Computed values

According to r²SCAN + spin-orbit coupling, electron carriers in Ga$_4$CdSb$_4$S (R3m) (remark: The undoped crystal's own electrons and holes change the coefficient by 10 μV/K or more up to 10¹⁸ per cm³ at 600 K and up to 10¹⁹ at 900 K, and the second set's often at heavier doping and lower temperature too. Those values hang on the gap, and on giving electrons and holes the same relaxation time. r2SCAN usually makes a gap too narrow. HSE06 gives these bands a gap of 0.55 eV) has a thermopower at 900 K for a doping level of 1e+18 cm⁻³ of -141 uV/K, a thermopower at 900 K for a doping level of 1e+19 cm⁻³ of -198 uV/K and a thermopower at 900 K for a doping level of 1e+20 cm⁻³ of -155 uV/K. According to DFT (r2SCAN), NaCa2Al2(PO4)2(OH)F4·2H2O (P21/m) has a heat capacity per unit mass at constant volume and 298 K of 0.856 J g⁻¹ K⁻¹. According to DFT (r2SCAN), Hf$_5$K$_4$O$_{12}$ (P$\bar{3}$m1) (at 600 K) has a phonon thermal conductivity in the a direction inside one 100 nm grain of 2.2 W m⁻¹ K⁻¹, a κ$_L$ ∥ b (within one 100 nm grain) of 2.2 W m⁻¹ K⁻¹ and an intragrain lattice thermal conductivity along c for a grain size of 100 nm of 1.6 W m⁻¹ K⁻¹. According to r²SCAN+rVV10, SrBi2Te4 (R-3m) has an rms displacement of Sr along c at 298 K of 0.116 angstrom, a r.m.s. amplitude of thermal vibration of Sr transverse to the c-axis at T = 298 K of 0.105 angstrom, an rms displacement of Bi along c at 298 K of 0.131 angstrom, a r.m.s. amplitude of thermal vibration of Bi transverse to the c-axis at T = 298 K of 0.114 angstrom, an rms displacement of Te along c at 298 K of 0.114 angstrom and a r.m.s. amplitude of thermal vibration of Te transverse to the c-axis at T = 298 K of 0.106 angstrom. According to HSE06 + spin-orbit coupling, electrons in AgAuF4 (I4/mcm) has a largest ratio of power factor to scattering time at 300 K of 13 ×10¹⁰ W/(m K² s), a largest ratio of power factor to scattering time at 600 K of 26 ×10¹⁰ W/(m K² s) and a largest ratio of power factor to scattering time at 900 K of 30 ×10¹⁰ W/(m K² s). According to r²SCAN+U, PdNiY$_2$O$_6$ (P2$_1$/c) has a frequency of the highest phonon mode of 646 cm^-1, a highest Γ-point LO phonon wavenumber of 646 cm^-1, a ⟨ω$_{ph}$⟩ of 343 cm^-1, a Debye characteristic temperature from the first moment of the phonon spectrum of 658 K, a largest gap in the vibrational density of states (VDOS) of 11 cm^-1 and a zero-point energy correction of 63.8 meV per atom. At the r²SCAN+U and HSE06 level, γ-LiFeO2 (I41/amd) shows a strongest infrared line wavenumber of 295 cm^-1, an intensity of the strongest IR band of 1457 km/mol, a sum of IR intensities of 3646 km/mol and a wavenumber of the highest-lying longitudinal polar phonon of 704 cm^-1. According to r²SCAN+U, In$_2$CoGeO$_6$ (R3) (at 600 K) has a cubic anharmonicity of the forces at classical thermal amplitudes as a percentage of the harmonic term of 20, a four-phonon share of heat-carrying phonon scattering in per cent of 8 and a percentage of κ$_{lat}$ carried by phonon coherences of 11.